[GGA-PBE] α-BiB3O6, +0.75% biaxial strain in the (100) plane: calculated direct band gap = 4.225 eV
[rVV10+U] orthorhombic ordered PbZr0.5Ti0.5O3 (Pmm2) (remark: doubtful): harmonic mean of the directional hole effective masses = 0.552 m_e